First-principles data

[DFT (PBEsol)] Ba2Pt2Pd2Sb3 (I-4m2, tetragonal): compression modulus = 86 GPa